Simulation summary

formula & space group & system & method & remark & result \\
\hline
Mg2ZnO3 & Immm & - & DFT-PBE & - & wavenumber of the lowest-lying optical phonon at the Brillouin zone centre (negative if imaginary) 146.6 cm^-1; mean electronic dielectric constant ε$_∞$ 3.812 \\
α-BiLi & - & uniaxial [100] strain of +2.4% & DFT-PBEsol & doubtful: the k-mesh, or the interpolation on it, may be too coarse & wavenumber of the lowest-lying optical phonon at the Brillouin zone centre (negative if imaginary) 184.4 cm^-1 \\
Pd$_3$FeB$_4$ & #6 & - & PET-OMat-S (machine-learned potential) & - & wavenumber of the lowest-lying optical phonon at the Brillouin zone centre (negative if imaginary) 95.10 cm^-1 \\
Sb$_2$Te$_3$ & #166 & at a pressure of 1.5 GPa & r²SCAN+rVV10 & - & wavenumber of the lowest-lying optical phonon at the Brillouin zone centre (negative if imaginary) 51.20 cm^-1 \\
SiGe & Amm2 & -1.2% biaxial strain in the (100) plane & GFN1-xTB (tight binding) & - & wavenumber of the lowest-lying optical phonon at the Brillouin zone centre (negative if imaginary) 54.09 cm^-1 \\
PtZrP$_2$F$_2$ & #6 & - & SevenNet-l3i5+D3(BJ) (machine-learned potential) & doubtful: it relaxed to a cell whose proportions differ from the given one's by over 8% & wavenumber of the lowest-lying optical phonon at the Brillouin zone centre (negative if imaginary) 83.00 cm^-1 \\
Ta3Nb2Ru5 & P2/m & - & PET-OMat-S (machine-learned potential) & - & wavenumber of the lowest-lying optical phonon at the Brillouin zone centre (negative if imaginary) -82.85 cm^-1 \\
PbCsClI$_2$ & #47 & - & DFT-PBE & - & wavenumber of the lowest-lying optical phonon at the Brillouin zone centre (negative if imaginary) -33.92 cm^-1 \\
CdMgTe$_2$ & #160 & (0001)-plane biaxial strain: -3%, cell clamped out of plane & DFT-PBEsol & - & wavenumber of the lowest-lying optical phonon at the Brillouin zone centre (negative if imaginary) 24.97 cm^-1 \\
Pt$_3$AlAgO$_8$ & #160 & - & MACE-MPA-0+D3(BJ) (machine-learned potential) & - & wavenumber of the lowest-lying optical phonon at the Brillouin zone centre (negative if imaginary) 94.79 cm^-1 \\
CoAgRu & I4mm & - & SevenNet-0 (machine-learned potential) & - & wavenumber of the lowest-lying optical phonon at the Brillouin zone centre (negative if imaginary) 39.85 cm^-1 \\
hcp La & P63/mmc & - & DFT (r2SCAN) & - & wavenumber of the lowest-lying optical phonon at the Brillouin zone centre (negative if imaginary) 31.86 cm^-1 \\
Ga$_4$As & #215 & - & DFT (LDA) & - & wavenumber of the lowest-lying optical phonon at the Brillouin zone centre (negative if imaginary) -59.73 cm^-1 \\
GaP & #194 & - & r²SCAN+rVV10 & - & wavenumber of the lowest-lying optical phonon at the Brillouin zone centre (negative if imaginary) -97.12 cm^-1 \\
B$_2$AsSb & #115 & +2% equibiaxial strain in (001) & MACE-MPA-0+D3(BJ) (machine-learned potential) & - & wavenumber of the lowest-lying optical phonon at the Brillouin zone centre (negative if imaginary) 128.5 cm^-1 \\
Zn$_2$SeTe & #156 & at a pressure of 4 GPa & MACE-MPA-0 (machine-learned potential) & - & wavenumber of the lowest-lying optical phonon at the Brillouin zone centre (negative if imaginary) 41.68 cm^-1 \\
Al$_4$ZnMgO$_8$ & #216 & - & DFT-PBE & - & wavenumber of the lowest-lying optical phonon at the Brillouin zone centre (negative if imaginary) 197.8 cm^-1; mean electronic dielectric constant ε$_∞$ 3.263 \\
GeTi2O6 & C2 & on the lattice of HfTi2O6 & DFT-PBEsol & - & wavenumber of the lowest-lying optical phonon at the Brillouin zone centre (negative if imaginary) 115.7 cm^-1; mean electronic dielectric constant ε$_∞$ 3.303; direction-averaged n(0) 1.817 \\
Mn2AuNiSb2 & P-62m & - & PET-OMat-S (machine-learned potential) & - & wavenumber of the lowest-lying optical phonon at the Brillouin zone centre (negative if imaginary) -42.76 cm^-1 \\
HfZnNa$_2$O$_4$ & #12 & [010], [100] shear strain component = +2.4% & DFT (r2SCAN) & - & wavenumber of the lowest-lying optical phonon at the Brillouin zone centre (negative if imaginary) 107.5 cm^-1 \\
AgCl & #186 & - & DFT-PBEsol & - & wavenumber of the lowest-lying optical phonon at the Brillouin zone centre (negative if imaginary) 14.36 cm^-1 \\
Cu$_2$Au & #227 & - & PET-OMat-S (machine-learned potential) & - & wavenumber of the lowest-lying optical phonon at the Brillouin zone centre (negative if imaginary) 40.05 cm^-1 \\
GeBiGaTe$_4$ & #119 & - & PET-OMAD-S (machine-learned potential) & - & wavenumber of the lowest-lying optical phonon at the Brillouin zone centre (negative if imaginary) -85.08 cm^-1 \\
AsNiO3 & R-3c & - & MACE-MPA-0 (machine-learned potential) & not the ground state; doubtful: it relaxed to a cell whose proportions differ from the given one's by over 8% & wavenumber of the lowest-lying optical phonon at the Brillouin zone centre (negative if imaginary) -276.6 cm^-1 \\
Ge2SSe & R-3m & - & PET-OMat-S (machine-learned potential) & - & wavenumber of the lowest-lying optical phonon at the Brillouin zone centre (negative if imaginary) -116.7 cm^-1 \\
TaPbO$_3$ & #221 & - & MACE-MPA-0 (machine-learned potential) & - & wavenumber of the lowest-lying optical phonon at the Brillouin zone centre (negative if imaginary) 66.41 cm^-1 \\
Sb$_3$AlB$_2$P$_6$ & #157 & - & PET-MAD-S 1.6 (machine-learned potential) & - & wavenumber of the lowest-lying optical phonon at the Brillouin zone centre (negative if imaginary) 73.25 cm^-1 \\
rock-salt PbTe & #225 & uniaxial [001] strain of +0.5% & PET-MAD-S 1.6 (machine-learned potential) & - & wavenumber of the lowest-lying optical phonon at the Brillouin zone centre (negative if imaginary) 28.18 cm^-1 \\
Ca4CBr4 & I4/mmm & - & PET-MAD-S 1.6+D3(BJ) (machine-learned potential) & - & wavenumber of the lowest-lying optical phonon at the Brillouin zone centre (negative if imaginary) 61.94 cm^-1 \\
InGa3Se4 & P3m1 & - & SevenNet-l3i5+D3(BJ) (machine-learned potential) & - & wavenumber of the lowest-lying optical phonon at the Brillouin zone centre (negative if imaginary) 17.75 cm^-1 \\
InGa5P6 & P3m1 & - & PET-OMAD-S (machine-learned potential) & - & wavenumber of the lowest-lying optical phonon at the Brillouin zone centre (negative if imaginary) 39.38 cm^-1 \\
Li3Pb & Fm-3m & - & revPBE+D3(BJ) & - & wavenumber of the lowest-lying optical phonon at the Brillouin zone centre (negative if imaginary) 234.4 cm^-1 \\